DFT results

Compound, Symmetry, Theory, Mean atomic volume [A^3/atom]
TiMoN2, P-6m2, GGA-PBEsol, 11.2